First-principles data

According to r2SCAN-D4//PBE0-D3(BJ), the gas-phase reaction TiCp(OMe)3 + H2O → Ti(OH)(OMe)3 + CpH (remark: not checked against measurements) has a heat of reaction at 298 K (ΔH, negative if exothermic) of 8.7 kJ/mol.